First-principles data

| Formula | Case | Functional | Remark | ΔE<sub>B</sub>(In 1s, initial state) with respect to the pristine-film In average [eV] | Initial-state In 1s core-level binding energy shift relative to the same atom in the defect-free structure [eV] |
|---|---|---|---|---|---|
| amorphous In-Ga oxide (In:Ga = 2:1) | In atom (bonded to 6 O; 3.44 Å from the defect) at an O vacancy holding one H (charge +1; as H on metal; the missing O was bonded to 4 In; nearest metals In at 2.0 Å, In at 2.2 Å, In at 2.3 Å, In at 2.6 Å and In at 3.6 Å) | r²SCAN | not checked against measurements; a learned potential made the glass; without the cell's charged background, about 0.2 eV higher per unit of positive charge; with the core hole its sign may differ | 0.05 | 0.02 |
| amorphous In-Ga-Zn oxide (In:Ga:Zn = 3:2:1) | In atom (bonded to 6 O; 3.75 Å from the defect) at interstitial H (charge +1; as a hydroxyl; nearest metals Ga at 2.5 Å, In at 2.6 Å, In at 2.8 Å, In at 3.1 Å and In at 3.3 Å) | r²SCAN | not checked against measurements; a learned potential made the glass; without the cell's charged background, about 0.2 eV higher per unit of positive charge; with the core hole its sign may differ | -0.31 | 0.02 |
| amorphous In-Ga-Zn oxide (In:Ga:Zn = 4:1:1) | In atom (bonded to 5 O; 3.37 Å from the defect) at an O vacancy with one H 4.1 Å away (charge -1; as H on metal; the missing O was bonded to 3 In and 1 Ga; the metals nearest to the vacant site are In at 1.6 Å, In at 1.7 Å, In at 2.5 Å, In at 3.3 Å and In at 3.4 Å) | r²SCAN | not checked against measurements; a learned potential made the glass; it may ionize in a larger cell; metals trap two of the electrons, and in HSE06 such forms are almost never as stable as charge +1; without the cell's charged background, about 0.2 eV higher per unit of positive charge; with the core hole its sign may differ | -0.03 | -0.10 |
| amorphous oxide of In and Zn in the atomic ratio 1:3 | In atom (bonded to 5 O; to 6 O without the defect; 2.75 Å from the defect) at two interstitial H from a split H2 (charge 0; as one H on metal and a hydroxyl; the metals nearest to either H are Zn at 1.6 Å, Zn at 1.7 Å, Zn at 2.5 Å, Zn at 2.5 Å and In at 2.7 Å) | r²SCAN | not checked against measurements; a learned potential made the glass; includes a lasting rearrangement of the glass; with the core hole its sign may differ | -0.04 | -0.11 |
| amorphous multicomponent oxide with In, Ga and Zn cations in a mole ratio of 1:4:1 | In atom (bonded to 6 O; 3.72 Å from the defect) at interstitial H (charge -1; as H on metal; nearest metals In at 1.8 Å, In at 3.0 Å, Ga at 3.1 Å, Ga at 3.2 Å and Ga at 3.2 Å) | r²SCAN | not checked against measurements; a learned potential made the glass; usually not the lowest form at this charge; includes a lasting rearrangement of the glass; without the cell's charged background, about 0.2 eV higher per unit of positive charge; with the core hole its sign may differ | -0.29 | -0.09 |
| amorphous multicomponent oxide with In, Ga and Zn cations in a mole ratio of 10:1:1 | In atom (bonded to 5 O; 2.85 Å from the defect) at interstitial H (charge -1; as H on metal; nearest metals Zn at 1.8 Å, In at 1.9 Å, In at 2.9 Å, In at 3.3 Å and In at 3.4 Å) | r²SCAN | not checked against measurements; a learned potential made the glass; the structure isn't a minimum in HSE06; usually not the lowest form at this charge; without the cell's charged background, about 0.2 eV higher per unit of positive charge; with the core hole its sign may differ | 0.03 | 0.06 |
| amorphous oxide of In and Ga in the atomic ratio 3:1 | In atom (neighbours O at 2.09, 2.09, 2.18, 2.26, 2.28 and 2.32 Å; nearest metal Ga at 3.03 Å; 2.67 Å from the defect) at an O vacancy (charge +2; the missing O was bonded to 2 In and 2 Ga; nearest metals Ga at 2.0 Å, Ga at 2.1 Å, In at 2.6 Å, In at 2.7 Å and In at 3.6 Å) | r²SCAN | not checked against measurements; a learned potential made the glass; without the cell's charged background, about 0.2 eV higher per unit of positive charge; with the core hole its sign may differ | 0.17 | 0.25 |
| a-In<sub>2</sub>O<sub>3</sub> | In atom (with a share of the trapped electrons; neighbours O at 2.12, 2.14, 2.22 and 2.25 Å; nearest metal In at 3.16 Å; 2.46 Å from the defect) at interstitial H (charge -1; as a hydroxyl; nearest metals In at 2.5 Å, In at 2.7 Å, In at 2.8 Å, In at 2.9 Å and In at 2.9 Å) | r²SCAN | not checked against measurements; a learned potential made the glass; it may ionize in a larger cell; metals trap two of the electrons, and in HSE06 such forms are almost never as stable as charge +1; includes a lasting rearrangement of the glass; without the cell's charged background, about 0.2 eV higher per unit of positive charge; with the core hole its sign may differ | 0.39 | 0.04 |
| amorphous multicomponent oxide with In, Ga and Zn cations in a mole ratio of 5:1:6 | In atom (bonded to 6 O and 1 H; to 6 O without the defect; 2.08 Å from the defect) at interstitial H (charge -1; as H on metal; nearest metals In at 1.9 Å, In at 2.1 Å, Zn at 2.7 Å, Zn at 2.9 Å and In at 3.1 Å) | r²SCAN | not checked against measurements; a learned potential made the glass; usually not the lowest form at this charge; without the cell's charged background, about 0.2 eV higher per unit of positive charge; with the core hole its sign may differ | -0.09 | -0.10 |
| amorphous oxide of In and Zn in the atomic ratio 2:1 | In atom (bonded to 6 O; 2.49 Å from the defect) at interstitial H (charge -1; as a hydroxyl; nearest metals Zn at 2.5 Å, In at 2.5 Å, Zn at 2.5 Å, In at 2.9 Å and Zn at 3.1 Å) | r²SCAN | not checked against measurements; a learned potential made the glass; it may ionize in a larger cell; metals trap two of the electrons, and in HSE06 such forms are almost never as stable as charge +1; without the cell's charged background, about 0.2 eV higher per unit of positive charge; with the core hole its sign may differ | -0.30 | 0.14 |
| amorphous In-Ga-Zn oxide (In:Ga:Zn = 2:3:1) | In atom (bonded to 5 O; 3.10 Å from the defect) at interstitial H (charge +1; as a hydroxyl; nearest metals Ga at 2.5 Å, In at 2.6 Å, In at 2.8 Å, In at 2.8 Å and In at 3.1 Å) | r²SCAN | not checked against measurements; a learned potential made the glass; without the cell's charged background, about 0.2 eV higher per unit of positive charge; with the core hole its sign may differ | -0.15 | 0.07 |
| amorphous multicomponent oxide with In, Ga and Zn cations in a mole ratio of 5:1:3 | In atom (bonded to 5 O and 1 H; to 6 O without the defect; 2.09 Å from the defect) at an O vacancy holding one H (charge -1; as H on metal; the missing O was bonded to 3 In and 1 Zn; nearest metals In at 2.0 Å, In at 2.0 Å, Zn at 2.3 Å, In at 2.5 Å and In at 3.7 Å) | r²SCAN | not checked against measurements; a learned potential made the glass; it may ionize in a larger cell; metals trap two of the electrons, and in HSE06 such forms are almost never as stable as charge +1; without the cell's charged background, about 0.2 eV higher per unit of positive charge; with the core hole its sign may differ | -0.29 | -0.32 |
| a-InGaZnO<sub>4</sub> obtained at a quenching rate of 3 K ps⁻¹ | In atom (bonded to 5 O; 3.66 Å from the defect) at an O vacancy (charge +2; the missing O was bonded to 1 Ga and 2 Zn; nearest metals Zn at 2.1 Å, Ga at 2.1 Å, Zn at 2.9 Å, In at 2.9 Å and Ga at 3.1 Å) | r²SCAN | not checked against measurements; a learned potential made the glass; includes a lasting rearrangement of the glass; without the cell's charged background, about 0.2 eV higher per unit of positive charge; with the core hole its sign may differ | -0.03 | -0.31 |
| amorphous oxide of In and Ga in the atomic ratio 1:1 | In atom (bonded to 5 O; 3.51 Å from the defect) at an O vacancy holding one H (charge +1; as H on metal; the missing O was bonded to 3 Ga; nearest metals Ga at 1.7 Å, Ga at 2.0 Å, Ga at 2.3 Å, Ga at 3.3 Å and In at 3.5 Å) | r²SCAN | not checked against measurements; a learned potential made the glass; without the cell's charged background, about 0.2 eV higher per unit of positive charge; with the core hole its sign may differ | 0.19 | 0.03 |
| amorphous multicomponent oxide with In, Ga and Zn cations in a mole ratio of 3:1:1 | In atom (bonded to 5 O; to 6 O without the defect; 2.63 Å from the defect) at an O vacancy holding two H (charge +2; as one H on metal and a hydroxyl; the missing O was bonded to 4 In; nearest metals In at 2.1 Å, In at 2.5 Å, In at 2.6 Å, In at 3.1 Å and In at 3.7 Å) | r²SCAN | not checked against measurements; a learned potential made the glass; without the cell's charged background, about 0.2 eV higher per unit of positive charge; with the core hole its sign may differ | 0.39 | 0.45 |
| amorphous multicomponent oxide with In, Ga and Zn cations in a mole ratio of 2:1:1 | In atom (bonded to 5 O; to 6 O without the defect; 2.62 Å from the defect) at an O vacancy (charge 0; the missing O was bonded to 1 In and 2 Ga; nearest metals Ga at 1.1 Å, Ga at 1.7 Å, In at 2.6 Å, In at 3.0 Å and Zn at 3.3 Å) | r²SCAN | not checked against measurements; a learned potential made the glass; with the core hole its sign may differ | 0.32 | 0.24 |